First-principles data

Formula, Theory, Remark, Volumetric mass density [g/cm³], Young modulus [GPa], Average cation coordination number, avg. bond length [Å], ΔE_f [eV/atom]
amorphous 66SiO2-25TiO2-9SrO (mol%), r²SCAN+rVV10, a learned potential made the glass, 2.772, 67.6, 4.43, 1.819, -3.08